At the DFT-PBEsol level, a neutral As-on-P antisite in ordered InP0.5As0.5 (P-4m2) (32-atom supercell, referenced to the pure elements) (remark: doubtful) shows an E_form of 0.01 eV.
According to r2SCAN+rVV10, a neutral missing Te atom in Sb2Se2Te (R3m) (in-plane strain: +3% biaxial, plane: (0001), cell size: 35 atoms, μi = μi(pure element)) (remark: doubtful: it includes the strain energy of another functional's geometry) has an E_form of 1.56 eV.